MnFe<sub>3</sub>PtNi<sub>3</sub> (P4mm), (110) slab, 3.7 Å film | WC | net magnetic moment μ 1.99 μB/atom
Cs<sub>2</sub>TaBr<sub>6</sub> (P-3m1), (0001) slab, 6.3 Å film | DFT (r2SCAN) | vacuum work function 3.42 eV
WMo<sub>8</sub> (I4/mmm), neutral W on the Mo site (W<sub>Mo</sub>) (next to 6 Mo and 2 W), 27-atom cell, W-rich | DFT (r2SCAN) | energy of formation 0.01 eV
ZrSn<sub>4</sub>S<sub>2</sub>Se<sub>8</sub> (P3m1), neutral vacant Sn site (Va<sub>Sn</sub>) (site 4 of 4), 45-atom cell, from the pure elements | r2SCAN+D3(BJ) (remark: doubtful: the cell's symmetry or starting geometry may have kept it from a lower structure) | energy of formation 5.59 eV
Ge9Si5 (Cm), neutral Si-on-Ge antisite (site 8 of 9), 42-atom cell, Si-rich | r2SCAN+rVV10 (remark: doubtful: it includes the strain energy of another functional's geometry) | energy of formation 0.04 eV
Ti<sub>4</sub>Mo (I4/m) | DFT (r2SCAN) | formation enthalpy -0.04 eV per atom
InAsO4 (Cmcm), Pb substituting for In, 1 in 8 | vdW-DF-C09 (remark: doubtful: it includes the strain energy of another functional's geometry) | ΔE<sub>sub</sub> 2.23 eV
CdCoC<sub>2</sub>O<sub>6</sub> (R-3), neutral F interstitial defect (F<sub>i</sub>), 40-atom cell | LC-ωPBE (remark: doubtful) | theoretical width of the largest electronic gap close to E<sub>F</sub> 8.534 eV
SnGe<sub>3</sub>S<sub>2</sub>Se<sub>2</sub> (R3m) | DFT (LDA) | theoretical width of the largest electronic gap close to E<sub>F</sub> 0.227 eV | theoretical energy separation between the highest filled and lowest empty states 0.227 eV
Ta<sub>6</sub>PdPt (Pm-3) | DFT (LDA) | formation enthalpy -0.31 eV per atom
CuAu<sub>2</sub>Sn<sub>4</sub> (P-1) | SevenNet-0 (machine-learned potential) | mean atomic volume 23.2 A^3/atom
w-BN, In substituting for B (In<sub>B</sub>), 1 in 36 | DFT (r2SCAN) | unit-cell edge length a 2.577 Å | c-axis length 4.260 Å | mean distance between the dopant and its 4 nearest neighbours 1.924 Å | change in average atomic volume 3.871 %
In<sub>7</sub>GaSe<sub>6</sub>S<sub>2</sub> (P3m1), neutral vacant S site (Va<sub>S</sub>) (site 2 of 2), 48-atom cell, from the pure elements | N12 (remark: doubtful: it includes the strain energy of another functional's geometry) | energy of formation 2.29 eV
Al2Si2P3Br3 (P31m) | PET-OMAD-S+D3(BJ) (machine-learned potential) | bulk modulus 27 GPa
Sr<sub>3</sub>As<sub>2</sub> (C2/m), Se substituting for As (Se<sub>As</sub>), 1 in 14 | hybrid DFT (HSE06) | theoretical width of the largest electronic gap close to E<sub>F</sub> 0.311 eV | largest atomic spin magnetic moment 0.007 μB
WMnNi<sub>2</sub> (I4/mmm), (100) slab, 7.1 Å film | DFT-PBEsol | vacuum work function 4.53 eV
Cd<sub>2</sub>SeTe (Pmn2<sub>1</sub>), (010) slab, 8.9 Å film | Stillinger-Weber (force field) | surface formation energy 0.62 J/m²
MgPb<sub>6</sub>S<sub>7</sub> (C2/m) | DFT (r2SCAN) | mean atomic volume 25.6 A^3/atom
Hf2Pt9Zn (P4/mmm), Au substituting for Pt (site 2 of 4), 1 in 18 | DFT-PBEsol | N(E) within ~0.4 eV of E<sub>F</sub> 0.428 states/eV per atom
Fe<sub>4</sub>Si<sub>7</sub>Ge (Imm2) | DFT-PBEsol | G<sub>VRH</sub> 68.00 GPa | E<sub>VRH</sub> 176.9 GPa | maximum zone-centre vibrational frequency of the computational cell 507.1 cm^-1 | excess enthalpy over a mechanical mixture of P42/mnm FeGe<sub>2</sub> and P42/mnm FeSi<sub>2</sub> 7.088 meV per atom | Poisson's ratio (Voigt–Reuss–Hill average) 0.301 | speed of sound (longitudinal, polycrystalline) 7.155 km/s
Tl2Cu2SnSe4 (Fmm2), (110) surface, 4.0 Å film | DFT (r2SCAN) | theoretical VBM–CBM gap 1.03 eV
LiAlSi<sub>2</sub>O<sub>6</sub> (C222), neutral vacant O site (Va<sub>O</sub>) (2-fold site), 40-atom cell | hybrid DFT (HSE06) | theoretical width of the largest electronic gap close to E<sub>F</sub> 6.130 eV | theoretical energy separation between the highest filled and lowest empty states 6.130 eV
Sr<sub>2</sub>HgP<sub>2</sub> (Cmc2<sub>1</sub>), Sb substituting for P (Sb<sub>P</sub>) (8-fold site), 1 in 12 | DFT (r2SCAN) | ΔE<sub>sub</sub> 0.31 eV
HfB<sub>12</sub> (Fm-3m), (001) slab, 7.3 Å film | TM | vacuum work function 5.44 eV